DFT results

[HSE06@PBE] (010) monoclinic AlTaO4 surface (C2/c), 15.0 Å film: electron affinity = 3.18 eV
[DFT (PBEsol)] cubic Cs2TiCl6 (Fm-3m): calculated E_g^dir = 2.250 eV
[r2SCAN meta-GGA] (001) tetragonal AlSc2N3 surface (I4/mmm), 13.1 Å film: γ_surf = 1.08 J/m²
[DFT (PBE)] trigonal Si5C3Ge2 (P3m1), neutral silicon-on-carbon antisite defect (Si_C) (site 1 of 3), 30-atom cell, from the pure elements: E_form = 0.69 eV
[PBE+D3(BJ)] monoclinic Sn4S7Se (Pm), arsenic substituting for sulfur (As_S) (site 7 of 7), 1 in 14: maximum local spin moment = 0.220 μ_B
[DFT-LDA] orthorhombic Co2C (Pnnm): average DOS within approximately ±0.2 eV of the Fermi level = 0.935 states/eV per atom
[PET-OMat-S+D3(BJ) (machine-learned potential)] zinc-blende AlAs (F-43m): B_0 = 73 GPa [experiment: bulk modulus = 77 GPa (zincblende)]
[DFT (PBEsol)] orthorhombic PtNiSi2 (Pmc2_1): average DOS within approximately ±0.4 eV of the Fermi level = 0.265 states/eV per atom
[r2SCAN meta-GGA] Pd (Fm-3m), (111) surface, 4.5 Å film: calculated bandgap = 0.00 eV [experiment: bulk Pd (Fm-3m): band gap = 0 eV (a metal, no gap)]
[PET-OMat-S+D3(BJ) (machine-learned potential)] BiSbSTe2 (R3m): C44 = 20.59 GPa
[DFT (PBEsol)] orthorhombic Ti2CN (Pmmn), neutral missing titanium atom (v_Ti) (next to 2 C and 4 N), 32-atom cell, from the pure elements: E_form = 5.91 eV
[DFT (PBE)] hcp Sr (P63/mmc), (10-10) surface, 10.9 Å film: average DOS within approximately ±0.2 eV of the Fermi level = 1.417 states/eV per atom
[SCAN] hexagonal MgZnO2 (P-6m2), nitrogen substituting for oxygen (N_O) (next to 3 Mg and 2 Zn), 25% N: total spin magnetic moment of the cell = 1 μ_B, maximum local spin moment = 0.211 μ_B
[DFT (PBE)] SnGe (F-43m), (110) surface, 11.0 Å film, hydrogen-capped: calculated bandgap = 0.30 eV
[DFT (PBEsol)] (11-20) trigonal Au2Ag surface (P-3m1), 5.8 Å film: γ_surf = 1.22 J/m²
[vdW-DF-C09] (100) tetragonal SrNi2Ge2 surface (I4/mmm), 6.2 Å film (remark: doubtful: it includes the strain energy of another functional's geometry): γ_surf = 1.45 J/m²
[HSE06@PBE] hexagonal InGaTe2 (P6_3mc), isolated sheet, 1 layer (remark: doubtful): IP = 5.69 eV
[r2SCAN+D3(BJ)] SnPtS2Se2 (Pm), P substituting for Se (next to 1 Pt and 2 Sn), 1 in 8: ΔE_sub = 1.67 eV
[DFT (PBEsol)] tetragonal ZrHfN2 (P4/mmm): average DOS within approximately ±0.4 eV of the Fermi level = 0.301 states/eV per atom
[AM05] monoclinic NaLiY2Se4 (C2/m), neutral missing lithium atom (v_Li), 32-atom cell, from the pure elements (remark: doubtful: it includes the strain energy of another functional's geometry): E_form = 3.07 eV
[PET-MAD-S 1.6 (machine-learned potential)] hexagonal KNaAu4 (P6_3mc): polycrystalline shear modulus in the Voigt-Reuss-Hill approximation = 24.84 GPa, isotropic Young's modulus in the Voigt–Reuss–Hill (VRH) scheme = 66.49 GPa, maximum phonon frequency at Γ (simulation cell) = 172.0 cm^-1, alloy formation enthalpy from the P63/mmc parent compounds KAu2 and NaAu2 = 13.59 meV/atom, Hill-averaged Poisson ratio = 0.339, longitudinal wave velocity of the polycrystalline aggregate = 3.060 km/s
[MACE-MPA-0 (machine-learned potential)] trigonal NbSnS2Se2 (P3m1), neutral sulfur-on-tin antisite defect (S_Sn), 24-atom cell, from the pure elements (remark: doubtful: it includes the strain energy of another functional's geometry): E_form = 2.26 eV
[DFT-LDA] cubic Si4GeC3 (P-43m), hydrogen substituting for carbon (H_C), 16.7% H: average DOS within approximately ±0.4 eV of the Fermi level = 0.128 states/eV per atom
[DFT (PBEsol)] rhombohedral ScInAl2O6 (R3): θ_D^el = 673.3 K